compound, case, method, remark, stable charge with the Fermi level at the VBM of GaN [e], stable charge with the Fermi level at the CBM of GaN [e]
O-vacancy–2H complex near the interface of a SiO2 overlayer on the polar GaN faces, "interface 1, GaN (0001) (Ga face)/amorphous SiO2, d = 2.5 Å into the SiO2", hybrid DFT (HSE06), one site in one model; shallow levels aren't counted; the passivant doesn't stay bonded at the defect; the defect moves or rebonds away from this site, 4, 0.00
C-on-N substitution near the Si3N4/polar GaN interfaces, "depth 3.9 Å in the GaN, Ga-polar (0001) face against Si3N4, interface 1", HISS, one site in one model; shallow levels aren't counted, 0.00, -1